Formula	Case	Functional	Remark	Core-level Ni 2p3/2 binding-energy shift (relative to the substrate's own line) [eV]
pristine (010) facet of Pnma NiSi (smallest lattice constant b)	surface Ni atom (bonded to 4 Si, and to I of the adsorbate; 0.2 Å above the adsorbate-free surface's top heavy atom; one of 2 alike) beside reacted HfI4 (split into HfI2 (on Ni and Si), I (on Ni) and I (on Si)), adsorption density 0.89 nm⁻²	PBEsol ΔSCF on r2SCAN+rVV10 geometries	its lab check passed, but had no case like this; the thin slab distorts; the surface is metastable, as it has a lower form; other products may be lower	-0.81